Simulation summary

Q: What does RPBE at r2SCAN's lattice give for B on Si's site next to P on Si's site in alpha-quartz SiO2 in P3221 (charge 0, C1 symmetry, local vibrational mode: the 3rd highest of 6, mainly a stretch of O-P) (remark: its lab check passed, but had no case like this)?
A: The harm. freq. is 1258 cm^-1.

Task: estimate the DFT-r2SCAN result for a defect pair of carbon at an interstitial site and hydrogen at an interstitial site in Si-I (charge 0, C1 symmetry, local vibrational mode: the 6th highest of 7).
Answer: harm. freq. 554 cm^-1 and harmonic frequency with ¹³C substituted for ¹²C at the defect C atom 551 cm^-1